| compound | system | method | remark | intrinsic-atomic-orbital (IAO) charge of Si (ground state) [e] |
|---|---|---|---|---|
| nitrided SiO2 on Si(110) | Si atom (bonded to 1 O at 1.62 Å, 1 N at 1.75 Å and 2 Si at 2.30 to 2.38 Å; 1.8 Å from the defect's centre; 0.8 Å into the Si from the interface) at an N dangling bond (backed by two Si) (charge 0; spin moment 1 μB; 0.2 Å into the Si from the interface) in a stack | HSE06 | one small model of the interface; the defect has rebonded away from its first site | 0.92 |